DFT results

With r2SCAN+rVV10, we obtain for a normal Si-Si bond close to the Si(001)/SiO2 interface in model 3 (1.6 Å into the Si from interface 1, total charge 0, reaction: Si-Si + H2S → Si-SH + H-Si) (remark: one path at one site in one model; an end point may not be fully relaxed; more than one step, with one saddle converged; not checked against measurements) an ETS relative to neutral site + H2S(g) of 2.46 eV.